First-principles data

clean Si(001)-2×1, strained by +3.0% in its plane, reaction SiH2Cl2(g) → SiH2Cl* + Cl* (dissociative adsorption; the two halves go to facing atoms of two dimer rows) at whichever two nearby dimer atoms give the lowest path (bare Si and bare Si), 2.51 nm² cell by r2SCAN+rVV10 (remark: a bare dimer is flat rather than buckled in some state; on this stretched face a flat dimer may be lower; the surface has already gained unpaired spins) -> ZPE shift of the forward reaction barrier, from the adsorbed state 0.00 eV, zero-point vibrational contribution to ΔE_ads in the pre-reaction state 0.01 eV